bare copper (Cu(111)) versus amorphous HfO2 with F at 6.7 per nm², initial uptake of (cyclopentadienyl)tris(dimethylamido)hafnium with no inhibitor, p_precursor = 10 Pa by transition-state theory on rev-vdW-DF2//r²SCAN+rVV10 (no better than guessing on published processes) (remark: this method missed its lab check on sticking probabilities; first steps on ideal surfaces, not a film's selectivity; one patch of a glass that a learned potential made; the slab has a lower form; this approach missed its lab check on selectivity; uptake on Cu(111) may be too high; uptake on fluorinated HfO2 may be too high) → log10 uptake-rate ratio, Cu(111) vs. F-terminated HfO2, at 150 °C -1.5